Computed values

Zr4BN in Imma, orthorhombic
functional: r²SCAN
theoretical bandgap energy: 0.0 eV

Pnma GeSe(001) with a Pm-3m Sr3SnO(100) overlayer
functional: r2SCAN+rVV10 with HSE06 band edges
remark: this method failed a lab check: a barrier's change between two metals on one substrate
n-type Schottky barrier height: 1.11 eV
p-type Schottky barrier height: 0.219 eV